Simulation summary

When a Ga atom (bonded to 5 O at 1.89 to 2.00 Å) in amorphous InGaZnO4 (a-InGaZnO4) (no defects, quench #1) is calculated with LAK on r²SCAN geometries (remark: such values missed their lab check; a learned potential made the glass; the sign means little, as η is near 1), the NQCC C_Q for Ga-71 is 17.4 MHz.